First-principles data

We ran r2SCAN meta-GGA on triclinic Zn₃CdAs₄O₁₄ (space group P1, No. 1) and found that its density ρ is 5.104 g/cm³, its average nearest-neighbour interatomic distance is 1.747 Å, its unit-cell edge length a is 5.400 Å, its lattice constant b is 5.537 Å, its c is 9.577 Å and its mean nearest-neighbour (NN) distance of zinc for a coordination number of 5 is 2.075 Å.